Computed values

compound & symmetry & case & functional & electron work function [eV] \\
\hline
BaLaRhPd & Pmmn & (001) surface & r2SCAN+rVV10 & 2.2 \\
Zr2N2Te & P-3m1 & (01-11) surface & r2SCAN+rVV10 & 4.5 \\
NaY2S3 & P-3m1 & (01-12) surface & r²SCAN & 2.7 \\
rhombohedral Zr$_2$Fe$_3$Pd(0001) slab & R$\bar{3}$m & - & r²SCAN & 3.4 \\